DFT results

Calculations on the isolated neutral Al–Se diatomic system (μ < 0 if Se is δ−, lowest-energy electronic solution found) with scalar-relativistic r2SCAN yield a dipole moment function μ(R) at R = 2 Å of -3.12 D.

With r2SCAN+rVV10, we obtain for the etch step HBr(g) → Br (on 2 Zr) + H (on 1 O) (HBr splitting its H-Br bond, starting over Zr and O) on bare m-ZrO2(001) (cell area 1.07 nm²) (remark: not checked against measurements; other bonds change too; the surface is metastable, as it has a lower form) an energy of the same dissociation (from the separated reactants to its lowest product found, which may be bonded otherwise than in the equation) of -2.80 eV.

With r2SCAN, we obtain for an In atom (bonded to 5 O and 1 H; to 6 O without the defect; 1.89 Å from the defect) at an O vacancy holding two H (charge +2; as one H on metal and a hydroxyl; the missing O was bonded to 1 In and 3 Zn; nearest metals Zn at 1.8 Å, In at 2.0 Å, Zn at 2.4 Å, Zn at 2.4 Å and In at 3.6 Å) in a-InGaZnO (In:Ga:Zn = 5:1:6) (remark: such values missed their lab check, which had only other elements; a learned potential made the glass; includes a lasting rearrangement of the glass) a ¹¹⁵In C_Q of 102 MHz and a quadrupole asymmetry parameter η of 0.47.

Calculations on the gas-phase dissociation Al(vinyl)Cl2 → AlCl2 + C2H3 with B2GP-PLYP-D3(BJ)//ωB97X-D3(BJ) (remark: not checked against measurements) yield a dissociation energy at 0 K of 3.92 eV.